Formula, Symmetry, Method, Result
Sn₂Pd₄Sr, #136, DFT (r2SCAN), L* 80; a* (CIELAB colour) 1; CIELAB b* 5; CIELAB chroma C* 5
WNb₃Zr₂, #166, DFT (r2SCAN), elastic constant C11 204 GPa; elastic constant C12 125 GPa; elastic constant C13 142 GPa; elastic constant C33 225 GPa; elastic constant C44 43.0 GPa; elastic constant C14 5.8 GPa
UCuCsSe₃, #63, r²SCAN+rVV10, average Bader charge of Cs 0.80 e; average Bader charge of Cu 0.34 e; average Bader charge of U 1.95 e; average Bader charge of Se -1.03 e
Au₃Mo₂Ti₄C₃, #15, DFT (r2SCAN), D(EF) 0.46 per eV per atom
Th₃As₂N₂, #12, DFT (r2SCAN), average Bader charge of Th 2.23 e; average Bader charge of As -1.60 e; average Bader charge of N -1.75 e
Pt7CuBi2Sb2, I4/mmm, DFT (r2SCAN), enthalpy of formation -0.26 eV per atom
Al₃ZnSc₂, #166, DFT (r2SCAN), elastic constant C11 192 GPa; elastic constant C12 41.9 GPa; elastic constant C13 44.9 GPa; elastic constant C33 196 GPa; elastic constant C44 71.3 GPa; elastic constant C14 -5.2 GPa
Ga₇Zn₃, #12, DFT (r2SCAN), imaginary dielectric function ε2 (interband only) at 0.5 eV 180; imaginary dielectric function ε2 (interband only) at 0.75 eV 101; imaginary dielectric function ε2 (interband only) at 1 eV 87; imaginary dielectric function ε2 (interband only) at 1.25 eV 63; imaginary dielectric function ε2 (interband only) at 1.5 eV 39; imaginary dielectric function ε2 (interband only) at 2 eV 16